First-principles data

lanthanum palladium tin phosphide (La2Pd4SnP3) (space group P-4m2, no. 115) by r²SCAN => absorption of a small sphere in water (400 to 700 nm) 17 μm²/μm³, absorption of a small sphere in water (700 to 1350 nm) 6.9 μm²/μm³
Ti4Zn2CN (space group P-3m1, no. 164) by r²SCAN => wavelength (dip in reflectance) 550 nm, reflectance (dip in reflectance) 43 %